Calculations on a gain peak (mostly the antisymmetric N-C stretch of CH3 bonded to N) in the infrared difference spectrum (after less before, reacting groups only, field normal to the surface, 20 cm-1 line width) of the step Hf-O-H* + Zr(NMe2)4 → Hf-O-Zr(NMe2)3* + HNMe2 (earlier: HfCl4 binds at O-H and loses Cl as HCl, then H2O replaces the grafted group's Cl with OH, releasing HCl (three times)) on α-cristobalite SiO2(101) with 4.9 single silanols per nm² (1.6 nm² cell) with r2SCAN+rVV10 (remark: not checked against measurements; the product may have lower forms) yield an IR intensity gained per cell (single-line equivalent at equal height) of 16 km/mol.
Calculations on a gain peak (mostly the antisymmetric stretch of H bonded to Ge and Si) in the infrared difference spectrum (after less before, reacting groups only, field normal to the surface, 20 cm-1 line width) of the step H* + H* → H2(g) (with both atoms from the first of two neighbouring top atoms that aren't dimerised (SiH-H and GeH-H); each site atom also has an outer H) on H-passivated Si(001)-2×1 (2.4 nm² cell) with r2SCAN+rVV10 (remark: not checked against measurements; the product may have lower forms) yield an IR intensity gained per cell (single-line equivalent at equal height) of 8.8 km/mol.